Relaxed structures from a DFT study of Te on As's site at the As core of the perfect 60° dislocation in GaAs (F-43m)

They can include metastable forms and reference structures, such as a clean host or a free molecule. Learned potentials proposed many of the starting structures, and made any amorphous part.

The defect in the dipole's cell (As287Ga288Te, charge +1), relaxed in r2SCAN:
576
Lattice="18.9511 -19.7375 -0.8986 22.6495 19.7375 0.508 0 0 16.0337" pbc="T T T"
As 24.826 -0.432 -0.23
As 23.018 -3.708 0.012
Ga 18.343 -2.886 -0.001
Ga 25.323 -2.868 0.014
Ga 23.181 -6.171 0.141
As 16.112 -3.773 0.076
As 20.641 -16.86 0.211
Ga 23.015 -16.021 0.205
As 23.182 -13.555 0.235
Ga 25.539 -12.756 0.243
As 25.602 -10.268 0.229
Ga 20.925 -9.453 0.222
As 20.875 -6.993 0.163
As 27.957 -6.915 0.205
Ga 16.274 -6.212 0.221
As 30.338 -3.434 0.188
Ga 16.122 -16.037 0.269
As 16.275 -13.583 0.328
Ga 18.577 -12.743 0.266
As 18.623 -10.288 0.267
Ga 27.946 -9.431 0.267
Ga 30.299 -5.989 0.271
Ga 14.069 -9.484 0.388
As 14.013 -7.061 0.393
Ga 11.647 -3.023 0.421
As 11.131 -0.646 0.395
As 11.786 -10.29 0.513
Ga 32.879 -2.737 0.494
Ga 9.475 -6.375 0.623
As 7.163 -7.05 0.726
As 9.473 -3.99 0.746
As 40.427 -0.437 0.665
As 33.504 -0.317 0.739
Ga 35.915 0.445 0.695
As 36.461 2.867 0.839
Ga 5.167 -2.863 0.876
Ga 1.196 0.441 1.048
Ga 32.14 3.97 1.009
Ga 34.445 7.041 0.962
As 5.698 -0.442 1.073
Ga 8.117 0.311 1.06
As 8.757 2.749 1.117
As 29.904 3.111 1.144
Ga 11.201 3.536 1.066
As 32.132 6.358 1.061
As 11.294 6.048 1.228
Ga 27.565 7.076 1.241
Ga 29.816 10.279 1.165
Ga 13.656 6.929 1.312
As 13.656 9.448 1.274
As 27.524 9.495 1.258
Ga 16.005 10.275 1.347
Ga 25.332 13.587 1.341
As 16.282 2.823 1.434
Ga 25.45 3.744 1.412
As 18.412 6.153 1.406
As 25.317 6.188 1.353
Ga 20.72 6.985 1.403
As 20.672 9.445 1.376
Ga 22.978 10.281 1.351
As 23.029 12.737 1.381
As 16.064 12.762 1.354
Ga 18.426 13.558 1.397
As 25.501 16.039 1.42
As 14.476 -0.581 1.5
As 23.215 2.861 1.503
Ga 18.584 3.688 1.482
As 18.622 16.021 1.459
Ga 20.997 16.863 1.467
As 21.37 -0.442 1.748
Ga 16.698 0.368 1.677
Ga 23.626 0.422 1.731
As 28.276 -0.357 1.772
As 19.525 -3.721 2.025
Ga 21.8 -2.883 1.987
As 26.605 -3.654 2.062
Ga 14.951 -2.969 2.064
Ga 28.95 -2.769 2.12
Ga 30.271 0.904 2.065
Ga 19.533 -16.022 2.223
Ga 22.033 -12.731 2.241
As 22.09 -10.267 2.229
Ga 24.418 -9.449 2.224
As 17.425 -7.021 2.229
As 24.388 -6.974 2.161
Ga 19.701 -6.176 2.16
Ga 26.714 -6.133 2.185
As 17.199 -16.884 2.26
As 19.707 -13.565 2.263
Ga 15.181 -12.732 2.347
As 29.114 -10.31 2.292
Ga 17.484 -9.466 2.277
As 31.476 -6.885 2.307
As 15.2 -10.298 2.377
Ga 12.871 -6.271 2.416
As 12.752 -3.854 2.408
Ga 10.64 -9.525 2.54
Ga 33.855 -6.12 2.454
As 34.016 -3.637 2.505
As 10.614 -7.126 2.6
Ga 36.453 -2.862 2.57
As 36.971 -0.432 2.687
Ga 39.353 0.421 2.678
Ga 6.075 -6.21 2.755
Ga 8.462 -3.1 2.79
Ga 32.573 0.731 2.787
As 6.159 -3.777 2.855
Ga 35.464 3.788 2.863
As 35.54 6.21 2.945
As 2.269 -0.415 3.047
As 33.173 3.086 2.982
As 9.054 -0.728 3.094
Ga 4.643 0.436 3.077
As 5.195 2.866 3.107
Ga 7.628 3.642 3.138
Ga 30.998 7.115 3.089
As 30.966 9.516 3.147
Ga 28.764 3.905 3.166
As 7.743 6.125 3.16
As 28.72 6.311 3.228
Ga 10.112 6.905 3.229
Te 12.653 2.7 3.281
As 24.115 9.457 3.348
Ga 12.485 10.323 3.258
Ga 26.397 10.306 3.279
As 26.427 12.741 3.328
As 26.6 2.914 3.423
Ga 15.197 3.701 3.437
As 14.892 6.151 3.356
As 21.887 6.161 3.413
Ga 17.23 6.986 3.398
Ga 24.167 7.008 3.361
As 17.186 9.456 3.362
Ga 19.518 10.27 3.381
As 19.574 12.733 3.399
Ga 21.904 13.566 3.395
Ga 24.432 16.888 3.44
Ga 13.225 -0.044 3.465
As 19.775 2.857 3.521
Ga 22.05 3.706 3.493
As 22.098 16.023 3.461
As 17.917 -0.456 3.721
Ga 20.175 0.411 3.714
Ga 27.047 0.499 3.724
As 24.826 -0.432 3.78
As 23.018 -3.708 4.021
Ga 18.347 -2.894 4.01
Ga 25.323 -2.868 4.023
Ga 23.18 -6.171 4.15
As 16.11 -3.767 4.098
As 20.641 -16.86 4.219
Ga 23.015 -16.021 4.216
As 23.182 -13.555 4.245
As 25.602 -10.268 4.239
Ga 20.925 -9.453 4.231
As 20.875 -6.992 4.172
As 27.956 -6.915 4.214
Ga 16.272 -6.208 4.234
As 30.338 -3.434 4.196
Ga 16.122 -16.037 4.277
As 16.275 -13.583 4.336
Ga 25.54 -12.756 4.264
Ga 18.577 -12.742 4.275
As 18.623 -10.288 4.277
Ga 27.946 -9.431 4.278
Ga 30.299 -5.989 4.28
Ga 14.07 -9.485 4.396
As 14.014 -7.063 4.401
Ga 11.638 -3.047 4.446
As 11.13 -0.659 4.421
As 11.786 -10.291 4.521
Ga 32.879 -2.737 4.503
Ga 9.473 -6.381 4.632
As 7.16 -7.053 4.735
As 40.427 -0.437 4.673
As 33.503 -0.317 4.747
Ga 35.915 0.445 4.703
As 9.461 -3.997 4.756
As 36.461 2.867 4.847
Ga 5.169 -2.862 4.885
Ga 32.14 3.97 5.017
Ga 34.445 7.041 4.97
As 5.704 -0.442 5.083
Ga 8.123 0.313 5.082
Ga 1.196 0.442 5.058
As 32.132 6.358 5.07
As 8.775 2.746 5.159
As 29.904 3.111 5.153
Ga 27.565 7.075 5.25
Ga 29.815 10.276 5.174
As 11.3 6.039 5.266
Ga 13.657 6.93 5.348
As 13.656 9.448 5.283
As 27.523 9.494 5.267
Ga 25.333 13.587 5.349
Ga 11.231 3.52 5.42
Ga 25.451 3.744 5.421
As 18.414 6.157 5.419
As 25.316 6.188 5.362
Ga 20.722 6.987 5.413
As 20.673 9.447 5.386
Ga 16.005 10.275 5.359
Ga 22.979 10.282 5.36
As 23.029 12.738 5.389
As 16.064 12.762 5.363
Ga 18.427 13.558 5.406
As 25.502 16.04 5.429
As 16.289 2.831 5.508
As 23.215 2.861 5.514
Ga 18.592 3.694 5.512
As 18.622 16.021 5.467
Ga 20.997 16.864 5.475
As 14.488 -0.577 5.602
Ga 16.713 0.373 5.68
Ga 23.626 0.423 5.742
As 21.37 -0.441 5.761
As 28.276 -0.357 5.781
As 19.526 -3.72 6.037
Ga 21.801 -2.883 5.996
As 26.605 -3.654 6.071
Ga 14.951 -2.971 6.099
Ga 28.95 -2.769 6.129
Ga 30.271 0.904 6.074
Ga 19.532 -16.022 6.232
As 22.09 -10.266 6.238
Ga 24.418 -9.448 6.233
As 17.424 -7.019 6.24
As 24.388 -6.973 6.17
Ga 19.701 -6.176 6.17
Ga 26.714 -6.132 6.194
As 17.199 -16.884 6.268
As 19.706 -13.564 6.272
Ga 22.032 -12.731 6.251
As 29.112 -10.302 6.304
Ga 17.484 -9.465 6.286
As 31.476 -6.884 6.315
Ga 15.181 -12.732 6.355
As 15.2 -10.297 6.385
Ga 12.872 -6.278 6.425
As 12.756 -3.865 6.421
Ga 10.64 -9.526 6.549
Ga 33.855 -6.119 6.463
As 34.016 -3.636 6.514
As 10.614 -7.128 6.609
Ga 36.453 -2.862 6.578
As 36.971 -0.432 6.696
Ga 39.353 0.421 6.687
Ga 6.073 -6.212 6.764
Ga 8.456 -3.104 6.805
Ga 32.573 0.731 6.795
As 6.155 -3.78 6.865
Ga 35.464 3.788 6.871
As 33.173 3.086 6.99
As 35.54 6.21 6.953
As 9.04 -0.733 7.111
As 2.27 -0.416 7.055
Ga 4.645 0.435 7.088
As 5.188 2.866 7.119
Ga 30.998 7.114 7.098
Ga 7.62 3.632 7.165
Ga 28.764 3.905 7.175
As 7.749 6.121 7.172
As 28.719 6.311 7.236
As 30.965 9.515 7.156
As 12.66 2.706 7.332
Ga 10.12 6.916 7.256
Ga 12.486 10.326 7.268
Ga 26.396 10.305 7.287
As 26.425 12.74 7.337
Ga 13.133 0.223 7.442
As 26.6 2.914 7.432
Ga 14.986 3.652 7.442
As 14.882 6.131 7.37
As 21.887 6.162 7.423
Ga 17.216 6.973 7.409
Ga 24.167 7.009 7.371
As 17.182 9.447 7.371
As 24.115 9.457 7.357
Ga 19.513 10.266 7.39
As 19.573 12.731 7.407
Ga 21.903 13.564 7.404
Ga 24.432 16.888 7.449
As 19.78 2.858 7.54
Ga 22.053 3.707 7.505
As 22.098 16.022 7.469
As 17.911 -0.448 7.739
Ga 20.171 0.41 7.726
Ga 27.047 0.499 7.733
As 24.826 -0.431 7.789
As 23.018 -3.707 8.03
Ga 18.345 -2.886 8.02
Ga 25.323 -2.867 8.031
As 16.113 -3.768 8.119
As 20.638 -16.86 8.228
Ga 23.011 -16.021 8.227
As 25.602 -10.268 8.247
Ga 20.925 -9.452 8.24
As 20.875 -6.992 8.182
As 27.956 -6.912 8.223
Ga 16.273 -6.208 8.247
Ga 23.18 -6.169 8.158
As 30.338 -3.433 8.205
Ga 16.121 -16.036 8.286
As 16.274 -13.583 8.345
As 23.182 -13.555 8.253
Ga 25.542 -12.757 8.27
Ga 18.576 -12.742 8.283
As 18.623 -10.287 8.285
Ga 27.945 -9.427 8.288
Ga 30.3 -5.987 8.288
Ga 14.07 -9.486 8.406
As 14.014 -7.063 8.412
Ga 11.644 -3.027 8.441
As 11.13 -0.651 8.408
As 11.786 -10.291 8.53
Ga 32.879 -2.736 8.511
Ga 9.474 -6.376 8.641
As 7.162 -7.052 8.744
As 40.427 -0.437 8.681
Ga 35.915 0.445 8.711
As 9.47 -3.992 8.765
As 33.504 -0.317 8.755
Ga 5.167 -2.86 8.895
As 36.46 2.868 8.855
Ga 32.14 3.97 9.026
Ga 34.445 7.041 8.979
As 5.706 -0.442 9.093
Ga 8.125 0.331 9.091
Ga 1.196 0.441 9.066
As 32.132 6.358 9.078
As 8.812 2.746 9.156
As 29.905 3.111 9.161
Ga 29.815 10.278 9.182
Ga 11.342 3.46 9.292
As 11.309 6.011 9.265
Ga 13.646 6.933 9.347
Ga 27.565 7.075 9.258
As 13.656 9.451 9.292
As 27.524 9.495 9.275
Ga 25.451 3.744 9.431
As 18.408 6.155 9.426
As 25.317 6.188 9.371
Ga 20.716 6.985 9.421
As 20.671 9.445 9.394
Ga 16.003 10.275 9.366
Ga 22.976 10.281 9.369
As 23.028 12.737 9.398
As 16.065 12.762 9.371
Ga 18.426 13.558 9.415
Ga 25.332 13.587 9.358
As 25.502 16.039 9.438
As 16.251 2.837 9.481
As 23.216 2.861 9.524
Ga 18.558 3.69 9.51
As 18.622 16.021 9.476
Ga 20.997 16.864 9.484
As 14.446 -0.545 9.56
Ga 16.675 0.387 9.688
As 21.369 -0.44 9.771
As 28.276 -0.357 9.79
Ga 23.625 0.423 9.751
As 19.525 -3.717 10.046
Ga 21.799 -2.881 10.005
As 26.605 -3.652 10.079
Ga 14.933 -2.934 10.094
Ga 28.951 -2.768 10.137
Ga 30.272 0.904 10.083
Ga 19.529 -16.022 10.239
As 22.09 -10.266 10.245
Ga 24.417 -9.447 10.24
As 24.388 -6.972 10.177
Ga 19.7 -6.173 10.178
Ga 26.713 -6.129 10.201
As 17.196 -16.884 10.277
As 19.706 -13.565 10.279
Ga 22.031 -12.73 10.257
As 29.113 -10.309 10.307
Ga 17.484 -9.465 10.296
As 17.425 -7.019 10.25
As 31.476 -6.882 10.323
Ga 15.181 -12.732 10.364
As 15.2 -10.297 10.395
Ga 12.872 -6.27 10.433
As 12.751 -3.855 10.424
Ga 33.855 -6.119 10.471
As 34.016 -3.636 10.522
Ga 10.64 -9.524 10.557
As 10.615 -7.125 10.617
Ga 36.453 -2.862 10.587
As 36.971 -0.432 10.704
Ga 39.352 0.42 10.695
Ga 6.074 -6.21 10.772
Ga 8.459 -3.098 10.811
Ga 32.573 0.731 10.804
As 6.158 -3.778 10.873
Ga 35.464 3.789 10.88
As 33.173 3.086 10.999
As 35.54 6.21 10.962
As 9.047 -0.729 11.115
As 2.269 -0.416 11.064
Ga 4.644 0.437 11.094
As 5.196 2.865 11.123
Ga 30.998 7.115 11.106
Ga 7.638 3.627 11.15
Ga 28.765 3.905 11.183
As 7.752 6.118 11.175
As 28.72 6.312 11.245
Ga 10.127 6.903 11.244
As 30.966 9.516 11.164
As 12.664 2.708 11.314
Ga 12.484 10.327 11.273
Ga 26.396 10.305 11.296
As 26.426 12.741 11.346
Ga 13.139 0.234 11.437
As 26.602 2.914 11.44
Ga 14.984 3.643 11.438
As 14.877 6.127 11.37
As 21.885 6.161 11.43
Ga 17.208 6.971 11.415
Ga 24.165 7.008 11.379
As 17.181 9.446 11.379
As 24.114 9.456 11.365
Ga 19.511 10.266 11.398
As 19.573 12.73 11.416
Ga 21.902 13.564 11.412
As 19.766 2.859 11.538
Ga 22.042 3.706 11.51
As 22.097 16.022 11.478
Ga 24.432 16.888 11.458
As 17.898 -0.445 11.738
Ga 20.16 0.412 11.731
Ga 27.047 0.499 11.741
As 24.827 -0.432 11.797
As 23.019 -3.707 12.038
Ga 18.339 -2.881 12.026
Ga 25.324 -2.868 12.04
As 16.103 -3.755 12.114
As 20.637 -16.86 12.234
Ga 23.009 -16.021 12.225
Ga 20.925 -9.453 12.248
As 20.876 -6.992 12.189
As 27.956 -6.911 12.229
Ga 23.181 -6.17 12.166
As 30.338 -3.432 12.213
Ga 16.122 -16.037 12.295
As 23.181 -13.555 12.259
Ga 25.54 -12.756 12.269
Ga 18.577 -12.744 12.291
As 18.624 -10.289 12.293
As 25.602 -10.267 12.252
Ga 27.945 -9.426 12.287
Ga 16.269 -6.199 12.251
Ga 30.3 -5.987 12.296
As 16.274 -13.583 12.354
Ga 14.07 -9.483 12.414
As 14.013 -7.06 12.419
Ga 11.644 -3.019 12.447
As 11.137 -0.643 12.412
As 11.786 -10.29 12.539
Ga 32.879 -2.736 12.52
Ga 9.475 -6.373 12.648
As 40.426 -0.437 12.69
Ga 35.915 0.445 12.72
As 7.163 -7.051 12.752
As 9.472 -3.99 12.771
As 33.504 -0.317 12.764
Ga 5.168 -2.86 12.902
As 36.461 2.867 12.865
Ga 32.14 3.97 13.035
Ga 34.445 7.042 12.988
As 5.706 -0.442 13.099
Ga 8.126 0.331 13.092
Ga 1.195 0.441 13.073
As 32.133 6.358 13.087
As 8.809 2.747 13.156
As 29.905 3.111 13.17
Ga 29.816 10.279 13.19
Ga 11.337 3.466 13.256
As 11.306 6.014 13.265
Ga 13.644 6.933 13.344
Ga 27.565 7.075 13.266
As 13.656 9.451 13.298
As 27.524 9.495 13.283
Ga 25.45 3.744 13.437
As 18.408 6.154 13.431
As 25.317 6.188 13.378
Ga 20.716 6.984 13.428
As 20.671 9.444 13.402
Ga 16.003 10.275 13.373
Ga 22.976 10.281 13.377
As 23.028 12.737 13.406
As 16.064 12.762 13.379
Ga 18.426 13.558 13.422
Ga 25.332 13.587 13.366
As 25.502 16.039 13.446
As 16.25 2.836 13.486
As 23.216 2.86 13.527
Ga 18.557 3.69 13.516
As 18.622 16.021 13.484
Ga 20.996 16.863 13.492
As 14.445 -0.545 13.564
Ga 16.675 0.387 13.695
As 21.367 -0.441 13.773
As 28.276 -0.357 13.798
Ga 23.623 0.422 13.757
As 19.524 -3.719 14.05
Ga 21.799 -2.882 14.011
As 26.606 -3.654 14.088
Ga 14.933 -2.935 14.099
Ga 28.951 -2.769 14.146
Ga 30.272 0.904 14.091
Ga 19.533 -16.023 14.248
Ga 24.418 -9.448 14.247
As 24.388 -6.974 14.186
Ga 19.7 -6.174 14.185
Ga 26.714 -6.133 14.21
As 17.199 -16.884 14.286
As 19.707 -13.565 14.288
Ga 22.033 -12.731 14.264
As 22.091 -10.267 14.254
As 29.111 -10.298 14.31
Ga 17.484 -9.466 14.301
As 17.425 -7.021 14.251
As 31.476 -6.883 14.332
Ga 15.181 -12.731 14.372
As 15.199 -10.297 14.403
Ga 12.872 -6.268 14.441
As 12.751 -3.853 14.429
Ga 33.855 -6.119 14.478
As 34.016 -3.636 14.531
Ga 10.64 -9.523 14.566
As 10.615 -7.124 14.625
Ga 36.453 -2.862 14.595
As 36.971 -0.432 14.713
Ga 39.353 0.42 14.703
Ga 6.075 -6.21 14.78
Ga 8.461 -3.101 14.817
Ga 32.573 0.731 14.812
As 6.159 -3.778 14.881
Ga 35.464 3.789 14.889
As 33.173 3.086 15.007
As 35.54 6.21 14.97
As 9.05 -0.731 15.117
As 2.267 -0.416 15.071
Ga 4.641 0.434 15.098
As 5.183 2.866 15.125
Ga 7.612 3.635 15.133
Ga 30.998 7.115 15.114
Ga 28.764 3.905 15.191
As 7.746 6.123 15.178
Ga 10.116 6.923 15.231
As 30.966 9.517 15.172
As 12.655 2.713 15.289
As 28.72 6.312 15.253
Ga 12.486 10.326 15.28
Ga 26.396 10.305 15.304
Ga 13.114 0.23 15.424
As 26.6 2.914 15.447
Ga 14.982 3.652 15.437
As 14.881 6.131 15.371
As 21.887 6.161 15.437
Ga 17.215 6.972 15.422
Ga 24.166 7.008 15.386
As 17.181 9.446 15.386
As 24.115 9.456 15.373
Ga 19.513 10.266 15.406
As 19.573 12.73 15.424
As 26.426 12.741 15.354
Ga 21.903 13.564 15.42
As 19.778 2.856 15.537
Ga 22.051 3.706 15.515
As 22.097 16.022 15.486
Ga 24.431 16.888 15.465
As 17.905 -0.45 15.742
Ga 20.167 0.408 15.737
Ga 27.046 0.499 15.749
